First-principles data

According to r2SCAN+U, Cs2Fe(SO4)2·6H2O (P21/c) has a field gradient Vzz (S) of -0.67 ×10²¹ V/m², a field gradient's asymmetry (S) of 0.77, a quadrupole coupling size (S) of 1.12 MHz and a highest NQR line (S) of 0.612 MHz.